Computed values

r²SCAN on HSE06 geometries predicts that interstitial C in beta-Si3N4 [P63/m] (charge +3, spin 1/2, about Cs symmetry, nucleus: N with 1 C at 1.41 Å and 2 Si at 1.73 Å, 1.41 Å from the atom with the most spin) (remark: in a test radical the isotropic part was over 25% off the all-electron value) has an a_iso(¹⁴N) of 19.6 MHz and a ¹⁴N anisotropic hyperfine constant b (A∥ = a + 2b) of 7.35 MHz.
DD-PBE0 on HSE06 geometries predicts that the aluminum-nitrogen pair (Al_Ga–N_i) in GaN (charge 0, spin 1/2, about C1 symmetry, nucleus: N with 1 N at 1.36 Å, 1 Al at 1.85 Å and 1 Ga at 1.86 Å, part of the defect and with the most spin) has an a_iso(¹⁴N) of 20.0 MHz, a ¹⁴N anisotropic hyperfine constant b (A∥ = a + 2b) of 29.4 MHz, a ¹⁴N NQCC of -4.13 MHz and a ∫(ρ↑ − ρ↓) dV over the atom's Voronoi cell of 0.556 electrons.
PBEsol on HSE06 geometries gives aluminum on the silicon site (AlSi) in sinoite (Si2N2O) (charge +1, spin 1, about C1 symmetry, nucleus: N with 2 Si at 1.69 to 1.71 Å and 1 Al at 1.79 Å, 2.9 Å from the atom with the most spin) an a_iso(¹⁴N) of 2.42 MHz, a ¹⁴N anisotropic hyperfine constant b (A∥ = a + 2b) of 2.24 MHz, a ¹⁴N NQCC of -0.89 MHz and a ∫(ρ↑ − ρ↓) dV over the atom's Voronoi cell of 0.101 electrons.
r²SCAN on HSE06 geometries gives As on N's site in wurtzite AlN [P63mc] (charge +1, spin 1/2, about C3v symmetry, nucleus: N with 4 Al at 1.85 to 1.90 Å, 3.1 Å from the atom with the most spin, mean of 3 alike) (remark: in a test radical the isotropic part was over 25% off the all-electron value) an a_iso(¹⁴N) of 9.98 MHz and a ¹⁴N anisotropic hyperfine constant b (A∥ = a + 2b) of 3.86 MHz.